Calculated properties

* NaTiSe2 (space group R-3m): r2SCAN + spin-orbit coupling orbital moment per Se atom (M ∥ c) 0.004 μB
* Co2Ni5Pt4 (space group C2/m): r2SCAN + spin-orbit coupling mL(Co) with the spin axis along [−0.30 0 1] 0.054 μB, mL(Co) with the spin axis along [0.53 0 1] 0.076 μB
* V3MoCr2 (space group P4/mmm): r2SCAN + spin-orbit coupling orbital moment per Cr atom (M ∥ c) -0.010 μB, orbital contribution to the Cr magnetic moment with spins oriented along the a axis -0.009 μB
* Y2MnAgC (space group P4/mmm): r2SCAN + spin-orbit coupling orbital moment per Mn atom (M ∥ c) 0.003 μB, orbital contribution to the Mn magnetic moment with spins oriented along the a axis 0.002 μB, orbital contribution to the Ag magnetic moment with spins oriented along the a axis -0.003 μB
* FeCo2NiN (space group P4/mmm): r2SCAN + spin-orbit coupling orbital moment per Fe atom (M ∥ c) 0.058 μB, orbital moment per Co atom (M ∥ c) 0.041 μB, orbital contribution to the Fe magnetic moment with spins oriented along the a axis 0.041 μB
* Li5MnBr8 (space group Cmmm): r2SCAN + spin-orbit coupling mL(Mn) with the spin axis along [−0.22 1 0] 0.037 μB, orbital moment per Mn atom (M ∥ c) 0.025 μB
* Ta2Mn3Al (space group P63/mmc): r2SCAN + spin-orbit coupling orbital moment per Ta atom (M ∥ c) -0.009 μB, orbital moment per Mn atom (M ∥ c) -0.009 μB, orbital magnetic moment of manganese with spins along [1 −1 0] 0.011 μB
* Cr2CoRu (space group Pmmm): r2SCAN + spin-orbit coupling orbital moment per Ru atom (M ∥ c) 0.046 μB, orbital contribution to the Ru magnetic moment with spins oriented along the a axis 0.049 μB
* Sc2CrAuC (space group P4/mmm): r2SCAN + spin-orbit coupling orbital moment per Sc atom (M ∥ c) -0.008 μB, orbital moment per Cr atom (M ∥ c) -0.011 μB, orbital moment per Au atom (M ∥ c) 0.037 μB, orbital contribution to the Sc magnetic moment with spins oriented along the a axis 0.006 μB, orbital contribution to the Au magnetic moment with spins oriented along the a axis 0.025 μB
* NiPdCu2 (space group Pmmn): r2SCAN + spin-orbit coupling mL(Ni) with the spin axis along [0 1 −0.41] 0.054 μB, mL(Pd) with the spin axis along [0 1 −0.41] 0.002 μB
* ZrFePd6 (space group P4/mmm): r2SCAN + spin-orbit coupling orbital moment per Zr atom (M ∥ c) -0.001 μB, orbital moment per Fe atom (M ∥ c) 0.064 μB, orbital contribution to the Zr magnetic moment with spins oriented along the a axis 0.003 μB, orbital contribution to the Fe magnetic moment with spins oriented along the a axis 0.061 μB
* CaEu(OH)2Br2 (space group P3m1): r2SCAN + spin-orbit coupling orbital moment per Eu atom (M ∥ c) -0.032 μB, orbital contribution to the Eu magnetic moment with spins oriented along the a axis -0.014 μB
* MnTi3S6 (space group R-3): r2SCAN + spin-orbit coupling orbital moment per Mn atom (M ∥ c) 0.005 μB, orbital contribution to the Mn magnetic moment with spins oriented along the a axis 0.009 μB
* La2FeRu3 (space group R-3m): r2SCAN + spin-orbit coupling orbital moment per La atom (M ∥ c) -0.007 μB, orbital moment per Ru atom (M ∥ c) 0.046 μB, orbital contribution to the Ru magnetic moment with spins oriented along the a axis 0.038 μB
* Sc4Co2Ru (space group R-3m): r2SCAN + spin-orbit coupling orbital moment per Co atom (M ∥ c) 0.042 μB, orbital contribution to the Co magnetic moment with spins oriented along the a axis 0.036 μB
* Ni2Pd2Cu (space group Cmmm): r2SCAN + spin-orbit coupling orbital contribution to the Pd magnetic moment with spins oriented along the a axis 0.021 μB
* Ni7Rh2Cu (space group P-1): r2SCAN + spin-orbit coupling mL(Rh) with the spin axis along [1 −0.13 −0.19] 0.046 μB, mL(Cu) with the spin axis along [1 −0.13 −0.19] 0.003 μB, mL(Rh) with the spin axis along [0.20 1 0.02] 0.058 μB, mL(Cu) with the spin axis along [0.20 1 0.02] 0.001 μB
* Sc2MoCr (space group P4mm): r2SCAN + spin-orbit coupling orbital moment per Mo atom (M ∥ c) -0.004 μB, orbital contribution to the Mo magnetic moment with spins oriented along the a axis -0.004 μB
* VFePdPt (space group I-4m2): r2SCAN + spin-orbit coupling orbital moment per V atom (M ∥ c) 0.001 μB, orbital moment per Fe atom (M ∥ c) 0.067 μB, orbital moment per Pd atom (M ∥ c) 0.010 μB, orbital moment per Pt atom (M ∥ c) 0.088 μB, orbital contribution to the Fe magnetic moment with spins oriented along the a axis 0.065 μB
* YFe2SiB (space group I4mm): r2SCAN + spin-orbit coupling orbital moment per Fe atom (M ∥ c) 0.048 μB, orbital moment per Si atom (M ∥ c) -0.002 μB, orbital moment per B atom (M ∥ c) -0.003 μB, orbital contribution to the Fe magnetic moment with spins oriented along the a axis 0.050 μB, orbital contribution to the Si magnetic moment with spins oriented along the a axis -0.001 μB, orbital contribution to the B magnetic moment with spins oriented along the a axis -0.001 μB
* ZrMn4P2 (space group P42/mnm): r2SCAN + spin-orbit coupling orbital moment per Mn atom (M ∥ c) 0.023 μB, orbital contribution to the Mn magnetic moment with spins oriented along the a axis 0.016 μB
* FePt6Ga (space group P4/mmm): r2SCAN + spin-orbit coupling orbital contribution to the Fe magnetic moment with spins oriented along the a axis 0.050 μB, orbital moment per Fe atom (M ∥ c) 0.040 μB
* Y2FeCo2 (space group Immm): r2SCAN + spin-orbit coupling orbital moment per Y atom (M ∥ c) -0.007 μB, orbital moment per Fe atom (M ∥ c) 0.051 μB, m_orb(Y) for M ∥ b -0.004 μB, m_orb(Fe) for M ∥ b 0.055 μB
* YCrMnSi2 (space group I-4m2): r2SCAN + spin-orbit coupling orbital moment per Y atom (M ∥ c) -0.001 μB, orbital moment per Cr atom (M ∥ c) -0.011 μB, orbital moment per Mn atom (M ∥ c) 0.013 μB, orbital contribution to the Y magnetic moment with spins oriented along the a axis -0.003 μB, orbital contribution to the Cr magnetic moment with spins oriented along the a axis -0.013 μB, orbital contribution to the Mn magnetic moment with spins oriented along the a axis 0.013 μB
* ZrFeIr (space group Imma): r2SCAN + spin-orbit coupling mL(Zr) with the spin axis along [0 1 0.80] -0.015 μB, mL(Fe) with the spin axis along [0 1 0.80] 0.088 μB, mL(Ir) with the spin axis along [0 1 0.80] 0.050 μB, orbital contribution to the Zr magnetic moment with spins oriented along the a axis 0.005 μB, orbital contribution to the Ir magnetic moment with spins oriented along the a axis 0.029 μB
* CrPd5Bi (space group P4/mmm): r2SCAN + spin-orbit coupling orbital moment per Cr atom (M ∥ c) 0.025 μB, orbital contribution to the Cr magnetic moment with spins oriented along the a axis 0.043 μB
* Ca2FeAlO5 (space group Pnma): r2SCAN + spin-orbit coupling orbital contribution to the Fe magnetic moment with spins oriented along the a axis 0.017 μB, m_orb(Fe) for M ∥ b 0.016 μB
* Fe4Pt (space group I4/m): r2SCAN + spin-orbit coupling orbital moment per Fe atom (M ∥ c) 0.064 μB, orbital moment per Pt atom (M ∥ c) 0.123 μB, orbital contribution to the Fe magnetic moment with spins oriented along the a axis 0.058 μB, orbital contribution to the Pt magnetic moment with spins oriented along the a axis 0.119 μB
* Zr2WCo3 (space group R-3m): r2SCAN + spin-orbit coupling orbital moment per Zr atom (M ∥ c) -0.005 μB, orbital contribution to the Zr magnetic moment with spins oriented along the a axis 0.004 μB
* MgZrNi10 (space group Pmmm): r2SCAN + spin-orbit coupling orbital moment per Zr atom (M ∥ c) -0.007 μB
* Y2CoNiC (space group P4/mmm): r2SCAN + spin-orbit coupling orbital moment per Ni atom (M ∥ c) 0.030 μB, orbital contribution to the Co magnetic moment with spins oriented along the a axis 0.040 μB, orbital contribution to the Ni magnetic moment with spins oriented along the a axis 0.026 μB
* TaFe2Pd (space group P4/mmm): r2SCAN + spin-orbit coupling orbital moment per Fe atom (M ∥ c) 0.056 μB, orbital contribution to the Pd magnetic moment with spins oriented along the a axis 0.002 μB